Simulation summary

Crystal & Space group & Theory & Result \\
\hline
rhombohedral Ba2Pt6GeB & R-3m, no. 166 & DFT (r2SCAN) & ρλ product along the least favorable axis 102 ×10⁻¹⁶ Ω m² \\
tetragonal Sr2MgAu7 & P-4m2, no. 115 & DFT (r2SCAN) & CIELAB lightness L* 79; CIELAB a* (+ red, − green) 2; CIE 1976 b* coordinate 12; CIE 1976 a,b chroma 12 \\